Relaxed structures from a DFT study of Zn on Al's site near the interface of amorphous Al2O3 on amorphous InGa3Zn2O8

They can include metastable forms and reference structures, such as a clean host or a free molecule. Learned potentials proposed many of the starting structures, and made any amorphous part.

A periodic cell (Al51Ga30In10O158Zn21, net moment 1 μB), relaxed in r2SCAN:
270
Lattice="11 0 0 0 11 0 0 0 25.3497" pbc="T T T"
Ga 8.364 3.909 0.25
O 7.846 9.393 0.244
O 0.259 9.911 0.3
In 2.503 3.907 0.463
Zn 7.557 0.34 0.739
Zn 3.566 0.679 0.701
O 5.585 7.263 0.796
Ga 9.565 9.091 0.95
Ga 5.523 5.255 0.981
Ga 3.427 7.37 1.03
O 5.748 3.174 1.238
O 3.672 5.491 1.159
O 8.96 5.454 1.19
O 1.503 7.734 1.211
In 10.984 6.19 1.268
O 8.963 2.807 1.624
O 2.961 2.283 1.696
Zn 10.911 2.866 1.705
O 3.28 10.088 1.733
O 0.344 0.983 1.779
Zn 1.422 9.72 1.917
O 6.262 0.338 2.204
O 8.968 10.553 2.156
O 0.791 4.453 2.332
O 9.852 7.795 2.343
Ga 6.018 2.08 2.64
O 5.991 5.513 2.811
Zn 8.298 6.398 2.793
O 3.898 7.819 2.817
Ga 10.272 0.375 3.178
O 7.256 7.987 3.154
Zn 8.68 3.662 3.291
Ga 5.604 7.295 3.335
Ga 2.808 2.004 3.477
Ga 3.831 9.843 3.461
In 7.275 10.006 3.495
O 0.363 9.829 3.614
O 4.629 2.533 3.885
Zn 4.766 4.569 3.916
O 0.937 6.708 3.877
O 7.261 2.445 3.961
Ga 10.701 8.067 3.973
O 2.847 0.33 4.133
Ga 1.255 4.803 4.089
O 9.995 1.864 4.286
O 8.714 5.224 4.322
Zn 2.778 7.127 4.366
O 5.399 9.758 4.409
O 1.735 2.934 4.597
O 3.095 5.196 4.686
O 8.661 10.68 4.939
O 2.928 8.91 5.068
Zn 1.585 10.348 5.141
Ga 8.302 1.52 5.226
O 5.13 7.217 5.169
Ga 5.485 2.444 5.575
O 5.898 4.255 5.63
O 10.027 7.992 5.648
O 0.514 4.692 5.836
Zn 10.704 2.897 5.869
Ga 4.603 8.848 5.99
O 6.646 1.135 6.125
In 7.808 4.981 6.23
Zn 4.799 5.848 6.412
O 8.755 2.856 6.514
In 2.436 3.854 6.54
Zn 10.742 6.322 6.602
O 4.041 2.428 6.744
In 9.124 9.571 6.705
O 0.528 10.295 6.694
O 4.53 10.443 7.007
O 7.088 9.158 7.208
O 0.955 2.441 7.444
O 1.355 7.046 7.442
Ga 6.307 10.803 7.404
O 9.193 5.728 7.504
O 6.313 6.01 7.647
Zn 1.508 0.568 7.768
O 3.64 5.083 7.751
O 4.211 8.044 7.804
Ga 0.856 8.731 7.754
O 8.851 0.244 8.097
Ga 4.442 1.915 8.456
In 8.039 2.213 8.492
O 10.123 8.82 8.466
O 6.125 1.168 8.707
Zn 2.884 6.697 8.701
Ga 3.857 9.782 8.691
In 6.185 7.82 8.775
O 3.147 0.736 8.902
Ga 5.448 4.827 8.938
O 2.015 9.547 8.878
O 7.128 3.996 9.075
Ga 0.373 2.733 9.21
Zn 8.776 5.126 9.27
O 9.656 3.223 9.538
O 5.501 9.706 9.624
O 0.247 0.877 9.725
O 4.508 3.294 9.663
O 1.617 3.957 9.81
Ga 9.587 10.94 9.803
Ga 9.516 7.901 9.923
O 4.863 6.295 9.957
O 7.79 7.321 9.976
Zn 1.904 0.042 10.364
O 10.064 6.225 10.392
Zn 6.305 0.238 10.567
O 8.207 1.012 10.571
O 2.096 6.93 10.594
Ga 3.084 3.348 10.813
O 9.808 9.476 10.984
In 0.755 5.391 11.186
O 3.019 9.799 11.284
O 2.455 1.749 11.494
In 9.166 2.602 11.67
Zn 7.867 6.313 11.729
Ga 4.456 6.359 11.757
Ga 2.207 8.292 11.863
O 5.309 1.033 12.037
O 3.53 4.677 12.032
O 0.019 3.525 12.054
O 8.209 4.459 12.114
O 6.098 6.909 12.391
Zn 3.67 0.173 12.498
O 10.286 1.053 12.796
Ga 1.06 1.556 12.752
Ga 9.872 9.12 12.839
O 3.502 7.472 12.947
O 8.526 7.842 12.958
O 0.652 8.343 12.974
O 0.677 5.652 13.287
Ga 6.186 1.876 13.374
O 1.958 0.05 13.455
Ga 6.76 8.253 13.51
O 8.03 2.114 13.602
O 5.99 3.688 13.636
O 6.599 10.05 13.743
Al 0.17 4.064 13.831
Zn 4.106 4.124 13.755
Al 7.834 4.095 13.804
O 1.384 2.781 14.027
Al 0.739 7.079 14.256
O 9.739 10.036 14.43
Ga 9.456 0.951 14.565
O 9.546 4.013 14.56
O 7.511 5.622 14.749
Al 3.767 7.508 14.778
O 4.22 5.71 14.99
O 5.534 1.375 15.087
O 5.774 7.63 15.051
O 3.392 9.308 15.055
Al 2.025 10.477 15.094
O 2.122 6.827 15.262
O 10.372 7.302 15.307
Al 6.501 10.861 15.279
O 3.324 3.437 15.502
Al 5.897 5.803 15.592
Al 8.808 6.509 15.667
Al 1.514 2.507 15.802
O 0.849 4.3 15.845
Al 2.555 5.14 15.838
O 8.089 0.385 15.895
O 10.574 1.91 15.872
Al 9.99 9.007 15.934
O 2.331 0.943 16.021
O 8.3 8.228 16.033
O 0.728 9.655 16.02
Al 4.839 2.71 16.145
Al 9.874 3.587 16.358
O 5.878 4.137 16.444
O 5.765 9.823 16.471
Al 6.63 8.236 16.684
Al 4.103 9.37 16.691
O 8.177 2.885 16.945
O 9.07 5.209 16.864
O 4.117 7.663 17.008
O 6.725 6.41 17.139
Al 7.4 4.446 17.328
Al 8.059 1.224 17.462
O 4.402 1.933 17.625
O 2.651 5.302 17.586
O 2.984 10.202 17.649
O 1.638 2.572 17.749
Al 1.224 9.639 17.751
Al 2.776 1.033 17.891
Al 2.954 6.968 18.126
O 10.291 9.144 18.079
O 10.423 3.492 18.185
O 1.513 7.977 18.242
O 6.632 0.61 18.311
Al 1.276 4.339 18.338
O 6.97 8.595 18.389
O 9.441 0.813 18.495
Al 0.012 1.812 18.526
O 0.998 0.223 18.573
O 0.228 5.752 18.594
Al 9.555 5.101 18.949
Al 7.386 6.873 18.877
Al 10.863 7.464 18.938
O 7.665 4.889 19
O 9.125 6.933 19.039
Al 5.227 1.559 19.182
Al 6.475 10.079 19.323
Al 9.527 10.228 19.342
O 3.499 0.954 19.646
O 4.852 9.348 19.711
O 3.591 6.741 19.754
O 6.046 2.849 20.079
O 1.947 4.239 20.063
O 0.558 1.9 20.242
O 6.192 6.707 20.179
O 8.023 9.989 20.244
Al 1.065 0.153 20.474
O 5.805 0.428 20.63
Zn 6.207 4.735 20.562
Al 4.879 7.812 20.609
O 2.217 9.764 20.61
O 9.859 4.753 20.685
O 0.25 7.556 20.671
Al 3.9 10.531 20.678
Al 2.981 5.482 20.84
O 10.509 10.333 20.774
Al 1.381 3.031 21.256
Al 6.631 1.865 21.453
O 4.322 4.629 21.525
Al 0.097 5.875 21.529
Al 1.782 8.18 21.552
O 6.354 8.453 21.772
O 1.843 6.288 21.908
O 3.666 8.159 21.904
Al 7.725 9.595 21.937
O 8.316 2.348 21.976
Al 8.959 4.235 22.172
O 7.339 4.925 22.183
O 1.074 0.401 22.275
O 2.741 2.42 22.276
O 0.48 3.973 22.404
O 3.993 10.93 22.498
Al 10.703 10.194 22.607
Al 4.176 3.372 22.706
O 9.191 9.05 22.745
O 9.901 6.049 22.819
O 7.191 0.076 22.876
O 5.671 2.414 22.86
Al 2.543 0.805 23.058
O 0.896 8.848 23.059
Al 8.518 1.396 23.477
Al 6.657 5.778 23.519
Al 4.263 7.896 23.516
Al 5.455 10.862 23.539
O 5.08 6.401 23.572
Al 9.322 7.47 23.596
O 10.013 0.492 23.888
O 9.327 3.74 23.971
Al 0.091 3.974 24.086
O 7.662 7.126 24.119
O 5.491 9.148 24.056
O 4.087 3.46 24.468
O 2.134 0.536 24.713
O 2.952 8.069 24.668
Al 5.736 2.592 24.811
Al 1.117 8.414 24.81
O 5.157 0.854 24.949
O 7.557 1.921 24.882
O 6.687 4.6 24.909
O 0.97 5.176 25.016
O 10.338 7.717 25.025
O 0.563 2.603 25.108
Al 6.636 8.217 25.093
Al 0.429 0.762 25.253

A periodic cell (Al51Ga30In10O158Zn21, charge +1), relaxed in r2SCAN:
270
Lattice="11 0 0 0 11 0 0 0 25.3497" pbc="T T T"
Ga 8.366 3.883 0.222
O 7.854 9.397 0.254
O 0.271 9.912 0.3
In 2.489 3.895 0.46
Zn 7.564 0.348 0.742
Zn 3.578 0.682 0.702
O 5.578 7.194 0.739
Ga 5.518 5.213 0.991
Ga 3.407 7.333 1.036
Ga 9.574 9.097 0.955
O 5.748 3.177 1.236
O 8.949 5.44 1.167
O 3.663 5.462 1.189
O 1.497 7.729 1.228
In 10.97 6.186 1.266
O 8.973 2.8 1.609
O 2.961 2.283 1.702
Zn 10.917 2.872 1.698
O 3.286 10.099 1.747
O 0.352 0.991 1.771
Zn 1.431 9.722 1.916
O 6.262 0.342 2.202
O 8.977 10.558 2.157
O 0.777 4.462 2.345
O 9.846 7.791 2.35
Ga 6.018 2.082 2.642
O 5.989 5.508 2.818
Zn 8.29 6.402 2.764
O 3.913 7.813 2.808
O 7.233 7.995 3.078
Ga 10.284 0.381 3.171
Zn 8.68 3.672 3.263
Ga 5.605 7.284 3.355
Ga 2.801 2.006 3.48
Ga 3.841 9.86 3.469
In 7.279 10.005 3.482
O 0.369 9.831 3.614
O 4.627 2.531 3.885
O 7.269 2.457 3.947
Zn 4.747 4.559 3.902
O 0.935 6.713 3.899
Ga 10.698 8.072 3.974
Ga 1.253 4.812 4.101
O 2.851 0.339 4.153
O 10.004 1.86 4.287
O 8.714 5.236 4.296
Zn 2.771 7.142 4.347
O 5.41 9.761 4.414
O 1.744 2.955 4.604
O 3.105 5.22 4.715
O 8.649 10.682 4.935
O 2.946 8.912 5.064
Zn 1.589 10.342 5.146
Ga 8.302 1.526 5.21
O 5.172 7.23 5.189
Ga 5.47 2.446 5.581
O 5.884 4.257 5.623
O 10.027 7.998 5.652
Zn 10.709 2.889 5.867
O 0.509 4.697 5.853
Ga 4.615 8.862 5.998
O 6.648 1.152 6.126
In 7.802 4.968 6.191
Zn 4.781 5.847 6.389
O 8.752 2.876 6.492
In 2.427 3.853 6.562
Zn 10.738 6.33 6.601
In 9.12 9.578 6.696
O 0.537 10.298 6.701
O 4.036 2.436 6.757
O 4.534 10.455 7.017
O 7.085 9.161 7.216
O 0.95 2.444 7.446
Ga 6.316 10.813 7.4
O 9.161 5.756 7.477
O 1.333 7.053 7.473
O 6.299 6.016 7.623
Zn 1.508 0.575 7.78
O 3.652 5.098 7.751
O 4.214 8.053 7.802
Ga 0.849 8.747 7.774
O 8.847 0.261 8.067
Ga 4.446 1.913 8.465
In 8.034 2.221 8.465
O 10.111 8.868 8.485
O 6.13 1.17 8.711
Zn 2.899 6.728 8.694
Ga 3.86 9.794 8.701
In 6.187 7.824 8.783
O 3.147 0.743 8.919
Ga 5.432 4.831 8.93
O 2.019 9.548 8.896
O 7.123 4.018 9.036
Ga 0.366 2.743 9.218
Zn 8.779 5.144 9.258
O 9.64 3.23 9.506
O 5.5 9.7 9.638
O 0.245 0.88 9.716
O 4.515 3.297 9.667
O 1.641 3.96 9.776
Ga 9.594 10.922 9.765
O 4.875 6.303 9.949
Ga 9.517 7.906 9.928
O 7.804 7.271 9.956
O 10.117 6.234 10.325
Zn 1.901 0.063 10.383
Zn 6.31 0.232 10.572
O 8.214 0.993 10.551
O 2.164 6.951 10.606
Ga 3.089 3.351 10.815
O 9.797 9.477 10.987
In 0.803 5.423 11.133
O 3.018 9.825 11.302
O 2.454 1.772 11.527
In 9.145 2.578 11.638
Zn 7.834 6.304 11.735
Ga 4.428 6.38 11.744
O 0.011 3.527 11.937
Ga 2.219 8.318 11.885
O 5.315 1.04 12.032
O 3.512 4.692 12.027
O 8.236 4.46 12.114
O 6.078 6.92 12.379
Zn 3.685 0.181 12.52
O 10.302 1.104 12.821
Ga 1.083 1.574 12.804
Ga 9.864 9.107 12.835
O 8.514 7.834 12.947
O 3.499 7.481 12.967
O 0.653 8.34 12.971
O 0.644 5.649 13.25
Ga 6.185 1.881 13.374
O 1.969 0.075 13.483
Ga 6.749 8.256 13.506
O 8.03 2.124 13.598
O 5.992 3.695 13.616
Al 0.072 4.058 13.648
O 6.595 10.053 13.739
Zn 4.113 4.148 13.75
Al 7.836 4.088 13.8
O 1.305 2.872 14.062
Al 0.74 7.062 14.242
O 9.743 10.039 14.414
Ga 9.46 0.958 14.574
O 9.569 4.022 14.556
O 7.52 5.614 14.741
Al 3.767 7.506 14.803
O 4.232 5.712 15.001
O 5.536 1.374 15.083
O 5.79 7.628 15.055
O 3.389 9.311 15.059
Al 2.024 10.48 15.117
O 2.116 6.793 15.253
O 10.373 7.299 15.289
Al 6.507 10.861 15.278
O 3.321 3.437 15.491
Al 5.91 5.798 15.589
Al 8.813 6.504 15.662
Al 1.482 2.512 15.833
O 8.098 0.378 15.894
O 10.579 1.907 15.882
Al 2.586 5.134 15.873
Al 9.989 9.005 15.909
O 2.324 0.956 16.021
O 8.311 8.225 16.039
O 0.716 9.657 16.032
Al 4.836 2.707 16.141
O 0.887 4.284 16.132
Al 9.905 3.591 16.369
O 5.888 4.127 16.434
O 5.778 9.823 16.477
Al 6.64 8.232 16.69
Al 4.112 9.384 16.691
O 8.192 2.875 16.922
O 9.086 5.205 16.855
O 4.119 7.672 16.985
O 6.746 6.398 17.132
Al 7.42 4.43 17.307
Al 8.068 1.219 17.463
O 4.4 1.927 17.619
O 2.716 5.324 17.617
O 2.969 10.2 17.638
O 1.633 2.521 17.799
Al 1.214 9.628 17.764
Al 2.772 1.027 17.901
Al 2.984 6.992 18.139
O 10.287 9.114 18.102
O 10.399 3.471 18.222
Al 1.265 4.335 18.212
O 6.639 0.608 18.318
O 1.511 7.964 18.252
O 6.979 8.572 18.405
O 9.446 0.804 18.5
O 0.984 0.195 18.607
Al 0.015 1.803 18.563
O 0.22 5.737 18.62
Al 7.369 6.838 18.88
Al 10.852 7.452 18.923
O 7.687 4.846 18.988
Al 9.556 5.047 18.987
O 9.119 6.897 19.091
Al 5.223 1.546 19.171
Al 6.482 10.065 19.336
Al 9.534 10.224 19.35
O 3.498 0.944 19.645
O 4.843 9.344 19.682
O 3.596 6.791 19.772
O 1.941 4.244 20.013
O 6.022 2.837 20.098
O 6.12 6.611 20.1
O 0.547 1.882 20.285
O 8.033 10.018 20.25
Al 1.069 0.135 20.493
Zn 6.179 4.713 20.531
O 5.787 0.421 20.628
O 2.233 9.756 20.622
O 9.841 4.703 20.728
O 0.248 7.513 20.679
Al 4.963 7.837 20.659
Al 3.922 10.527 20.679
Al 2.985 5.481 20.767
O 10.527 10.28 20.781
Al 1.411 3.041 21.227
Al 6.604 1.835 21.471
O 4.288 4.639 21.539
Al 0.089 5.798 21.575
Al 1.814 8.206 21.567
O 6.305 8.548 21.744
O 1.841 6.319 21.828
O 3.672 8.155 21.93
Al 7.685 9.576 21.934
O 8.295 2.326 21.974
Al 8.882 4.154 22.157
O 7.311 4.923 22.164
O 1.073 0.365 22.296
O 2.748 2.396 22.257
O 0.582 4.037 22.4
O 3.999 10.912 22.509
Al 10.691 10.176 22.619
Al 4.158 3.367 22.712
O 9.173 9.055 22.75
O 7.179 0.085 22.886
O 5.665 2.435 22.863
O 9.927 6.064 22.854
Al 2.547 0.791 23.059
O 0.889 8.823 23.062
Al 8.502 1.361 23.476
Al 6.664 5.777 23.516
O 5.072 6.399 23.545
Al 4.279 7.928 23.54
Al 9.318 7.481 23.602
Al 5.454 10.829 23.56
O 10.008 0.484 23.894
O 9.337 3.732 23.931
Al 0.096 3.999 24.065
O 7.654 7.129 24.116
O 5.458 9.156 24.169
O 4.076 3.468 24.47
O 2.143 0.548 24.72
O 2.941 8.031 24.674
Al 5.734 2.598 24.799
Al 1.113 8.402 24.818
O 5.162 0.865 24.945
O 7.563 1.933 24.881
O 6.681 4.583 24.889
O 0.97 5.189 25.018
O 10.329 7.725 25.039
O 0.563 2.618 25.09
Al 6.649 8.218 25.117
Al 0.434 0.768 25.245

A periodic cell (Al51Ga30In10O158Zn21, charge -1), relaxed in r2SCAN:
270
Lattice="11 0 0 0 11 0 0 0 25.3497" pbc="T T T"
Ga 8.351 3.878 0.245
O 7.835 9.387 0.257
O 0.232 9.918 0.284
In 2.494 3.918 0.465
Zn 7.5 0.321 0.708
Zn 3.578 0.703 0.676
Ga 5.539 5.24 0.984
O 5.762 7.217 0.978
Ga 3.282 7.345 1.043
Ga 9.549 9.092 0.951
O 3.678 5.51 1.15
O 5.742 3.165 1.233
O 8.918 5.434 1.216
In 10.923 6.181 1.242
O 1.423 7.744 1.22
O 8.972 2.798 1.633
O 2.948 2.299 1.699
Zn 10.918 2.864 1.71
O 3.25 10.139 1.737
O 0.338 0.973 1.77
Zn 1.395 9.799 1.897
O 6.251 0.339 2.207
O 8.952 10.548 2.163
O 0.769 4.471 2.337
O 9.835 7.79 2.351
Ga 6.011 2.082 2.642
O 5.995 5.45 2.832
Zn 8.293 6.402 2.826
O 3.867 7.844 2.764
Ga 10.253 0.38 3.17
Ga 5.604 7.279 3.15
Zn 8.667 3.673 3.279
O 7.27 7.97 3.297
Ga 2.796 2.018 3.479
Ga 3.81 9.869 3.454
In 7.266 10.002 3.498
O 0.35 9.839 3.61
O 4.623 2.53 3.893
O 0.97 6.727 3.903
O 7.254 2.447 3.965
Zn 4.766 4.572 3.952
Ga 10.719 8.069 3.962
O 2.827 0.351 4.145
Ga 1.243 4.823 4.091
O 9.993 1.861 4.286
O 8.733 5.213 4.341
Zn 2.833 7.126 4.373
O 5.379 9.812 4.403
O 1.71 2.939 4.595
O 3.083 5.174 4.696
O 8.648 10.687 4.947
O 5.044 7.219 5.068
O 2.915 8.932 5.051
Zn 1.566 10.355 5.135
Ga 8.305 1.527 5.225
Ga 5.483 2.443 5.579
O 10.054 8.005 5.648
O 5.9 4.25 5.66
O 0.515 4.702 5.845
Zn 10.72 2.899 5.852
Ga 4.607 8.858 5.946
O 6.655 1.152 6.145
In 7.816 4.974 6.241
Zn 4.819 5.902 6.389
O 8.771 2.857 6.515
In 2.445 3.871 6.532
Zn 10.745 6.332 6.6
O 4.033 2.426 6.743
In 9.129 9.573 6.699
O 0.53 10.303 6.704
O 4.537 10.444 6.994
O 7.094 9.162 7.206
O 0.963 2.454 7.444
Ga 6.31 10.805 7.401
O 9.197 5.74 7.51
O 1.359 7.046 7.457
O 6.321 6.039 7.627
O 3.67 5.098 7.736
Zn 1.512 0.584 7.759
O 4.222 8.044 7.775
Ga 0.859 8.734 7.753
O 8.851 0.245 8.097
Ga 4.441 1.917 8.455
In 8.038 2.214 8.486
O 10.125 8.823 8.465
O 6.122 1.166 8.713
Zn 2.896 6.706 8.7
Ga 3.861 9.779 8.667
In 6.19 7.829 8.771
O 3.148 0.731 8.891
Ga 5.434 4.838 8.903
O 2.026 9.533 8.882
O 7.119 4.007 9.027
Ga 0.374 2.742 9.208
Zn 8.774 5.132 9.272
O 9.655 3.228 9.537
O 5.497 9.706 9.618
O 0.252 0.881 9.716
O 4.505 3.301 9.656
O 1.623 3.963 9.807
Ga 9.59 10.947 9.802
O 4.865 6.301 9.948
Ga 9.52 7.905 9.923
O 7.794 7.322 9.972
Zn 1.912 0.04 10.356
O 10.071 6.231 10.389
Zn 6.304 0.241 10.566
O 8.21 1.018 10.569
O 2.112 6.93 10.602
Ga 3.087 3.351 10.816
O 9.811 9.482 10.982
In 0.76 5.396 11.188
O 3.019 9.801 11.289
O 2.46 1.747 11.485
In 9.179 2.604 11.674
Zn 7.864 6.321 11.734
Ga 4.454 6.367 11.751
Ga 2.211 8.295 11.873
O 5.313 1.034 12.037
O 3.539 4.679 12.032
O 0.029 3.532 12.051
O 8.206 4.461 12.099
O 6.096 6.924 12.383
Zn 3.679 0.169 12.503
O 10.299 1.053 12.79
Ga 1.073 1.551 12.754
Ga 9.874 9.128 12.841
O 8.522 7.856 12.948
O 3.51 7.479 12.953
O 0.65 8.348 12.972
O 0.669 5.663 13.282
Ga 6.192 1.872 13.379
O 1.972 0.05 13.462
Ga 6.759 8.259 13.52
O 8.036 2.108 13.592
O 5.998 3.685 13.627
O 6.593 10.058 13.747
Al 0.187 4.07 13.838
Zn 4.116 4.132 13.76
Al 7.842 4.1 13.795
O 1.411 2.786 14.013
Al 0.733 7.086 14.261
O 9.737 10.045 14.428
O 9.551 3.998 14.538
Ga 9.461 0.957 14.566
O 7.517 5.633 14.726
Al 3.774 7.516 14.793
O 4.228 5.716 14.991
O 5.539 1.377 15.092
O 5.778 7.636 15.056
O 3.409 9.315 15.066
Al 2.045 10.485 15.107
O 2.125 6.833 15.253
O 10.366 7.316 15.307
Al 6.503 10.86 15.291
O 3.334 3.448 15.508
Al 5.908 5.809 15.59
Al 8.796 6.526 15.675
Al 1.529 2.52 15.795
O 0.855 4.311 15.807
Al 2.56 5.155 15.845
O 8.093 0.386 15.898
O 10.591 1.917 15.854
Al 9.989 9.023 15.944
O 2.344 0.959 16.017
O 8.297 8.251 16.024
O 0.729 9.671 16.009
Al 4.846 2.716 16.153
Al 9.881 3.589 16.347
O 5.892 4.141 16.436
O 5.772 9.821 16.483
Al 6.644 8.24 16.71
Al 4.112 9.364 16.716
O 9.085 5.206 16.832
O 8.186 2.88 16.92
O 4.11 7.654 17.008
O 6.763 6.409 17.117
Al 7.422 4.444 17.318
Al 8.055 1.228 17.467
O 4.403 1.937 17.628
O 2.648 5.315 17.591
O 2.971 10.209 17.633
O 1.646 2.59 17.744
Al 1.216 9.647 17.743
Al 2.775 1.038 17.894
O 10.276 9.159 18.056
O 10.429 3.495 18.175
Al 2.952 6.983 18.159
O 1.49 7.981 18.21
O 6.632 0.616 18.321
Al 1.292 4.349 18.366
O 6.985 8.589 18.412
O 9.451 0.83 18.483
Al 0.019 1.822 18.526
O 1.002 0.234 18.562
O 0.227 5.748 18.601
Al 7.363 6.845 18.904
Al 10.854 7.464 18.93
O 7.706 4.851 18.984
Al 9.556 5.093 18.958
O 9.117 6.925 19.035
Al 5.22 1.558 19.189
Al 9.523 10.246 19.335
Al 6.474 10.071 19.357
O 3.486 0.953 19.647
O 4.828 9.358 19.662
O 3.512 6.804 19.8
O 6.006 2.867 20.091
O 1.962 4.255 20.082
O 6.086 6.614 20.065
O 0.575 1.91 20.238
O 8.035 10.058 20.247
Al 1.086 0.158 20.467
Zn 6.146 4.749 20.546
O 5.783 0.449 20.636
O 2.227 9.767 20.614
O 9.862 4.749 20.696
O 0.258 7.559 20.656
Al 4.989 7.862 20.675
O 10.53 10.334 20.747
Al 3.918 10.523 20.68
Al 2.968 5.53 20.876
Al 1.391 3.038 21.262
Al 6.603 1.885 21.465
Al 0.085 5.892 21.53
Al 1.803 8.174 21.546
O 4.29 4.684 21.603
O 6.247 8.652 21.765
O 3.658 8.143 21.936
Al 7.659 9.59 21.924
O 8.295 2.364 21.985
O 1.809 6.293 21.951
Al 8.926 4.252 22.171
O 7.312 4.953 22.175
O 1.069 0.403 22.272
O 2.747 2.408 22.274
O 0.492 3.969 22.414
O 3.995 10.912 22.513
Al 10.687 10.193 22.577
Al 4.155 3.385 22.725
O 9.167 9.073 22.721
O 9.883 6.072 22.807
O 7.182 0.093 22.909
O 5.668 2.468 22.869
O 0.876 8.852 23.049
Al 2.545 0.793 23.053
Al 8.488 1.372 23.465
Al 6.647 5.79 23.527
Al 4.265 7.946 23.549
Al 9.298 7.498 23.568
Al 5.457 10.787 23.557
O 5.098 6.463 23.739
O 10.005 0.502 23.873
O 9.32 3.783 23.972
Al 0.081 3.98 24.082
O 7.657 7.136 24.115
O 5.4 9.165 24.278
O 4.066 3.459 24.485
O 2.123 0.547 24.711
O 2.905 8.049 24.683
Al 5.737 2.601 24.794
Al 1.074 8.419 24.795
O 5.171 0.864 24.93
O 7.568 1.938 24.889
O 6.678 4.58 24.899
O 0.957 5.181 25.022
O 10.304 7.721 25.015
O 0.545 2.611 25.112
Al 6.624 8.188 25.129
Al 0.408 0.77 25.224
